DFT results

FeRhCu [I4mm] by r2SCAN -> spontaneous magnetization 1.22 T, spin polarization P at the Fermi energy 78 %
CaCrNpO₆ [P3̄1c] by r²SCAN+U -> spontaneous magnetization 0.29 T
vanadium(IV) sulfide (VS₂) [R3̄m] by r²SCAN+rVV10 -> spontaneous magnetization 0.21 T, spin polarization P at the Fermi energy 40 %
EuPt₄Ag [F4̄3m] by r2SCAN -> spontaneous magnetization 0.73 T, spin polarization P at the Fermi energy 40 %
RhPd8Au2 [C2/m] by r2SCAN -> spontaneous magnetization 0.29 T, spin polarization P at the Fermi energy -69 %
Mn4CoPt15 [P4/mmm] by r2SCAN -> spontaneous magnetization 0.85 T, spin polarization P at the Fermi energy 20 %
CrNi6Rh2 [C2/m] by r2SCAN -> spontaneous magnetization 0.29 T, spin polarization P at the Fermi energy -64 %
Rb4Ac3PuS8 [R-3m] by r²SCAN+rVV10 -> spontaneous magnetization 0.12 T
FeCr₂IrO₈ [Cmmm] by r²SCAN+U -> spontaneous magnetization 0.17 T, spin polarization P at the Fermi energy -13 %
Co₃TeO₈ [R3̄m] by r²SCAN+U -> spontaneous magnetization 0.088 T, spin polarization P at the Fermi energy -100 %
Fe₂NiPd₆ [Fmmm] by r2SCAN -> spontaneous magnetization 0.87 T, spin polarization P at the Fermi energy -53 %
MnCoZnGa [I4̄2m] by r2SCAN -> spontaneous magnetization 0.91 T, spin polarization P at the Fermi energy -22 %
Mn₂Fe [Cmcm] by r2SCAN -> spontaneous magnetization 0.70 T, spin polarization P at the Fermi energy -25 %
AgFeCr₄Se₈ [F4̄3m] by r2SCAN -> spontaneous magnetization 0.27 T
MnFe15 [Pm-3m] by r2SCAN -> spontaneous magnetization 2.19 T, spin polarization P at the Fermi energy -19 %
Ca₂ZrRuO₆ [P2₁/c] by r2SCAN -> spontaneous magnetization 0.19 T, spin polarization P at the Fermi energy -100 %